Within transition-state theory on HSE06-D3(BJ)//r²SCAN+rVV10, the reaction butanal → C4H8O(CH3)* (in which the surface's Si-C bond parts, with what it took from the surface in brackets) on methyl-terminated amorphous SiO2 with residual OH (2.8 Si-CH3 and 1.4 OH per nm²), a model of SiOCH (10 Pa gas pressure, 1.45 nm² cell) (remark: r2SCAN+rVV10 missed its lab check on sticking probabilities; one patch of a glass that a learned potential made; the slab may have a lower form; with estimated vibrations) is found to have a base-10 logarithm of the per-site net rate in s⁻¹ at 150 °C, assuming no competing reactions of -25.2, a base-10 logarithm of the per-site net rate in s⁻¹ at 250 °C, assuming no competing reactions of -20.5, a base-10 logarithm of the per-site net rate in s⁻¹ at 350 °C, assuming no competing reactions of -17.4 and a base-10 logarithm of the per-site net rate in s⁻¹ at 450 °C, assuming no competing reactions of -15.1.